DFT results

Task: estimate the RPBE result for C38-type MnAlGe(001) surface.
Answer: adsorption energy of H by RPBE -0.25 eV

Task: estimate the DFT (r2SCAN) result for the (120) surface of Y17GaIr6O36 (P1) (remark: may be polar).
Answer: surface energy 1.49 J/m²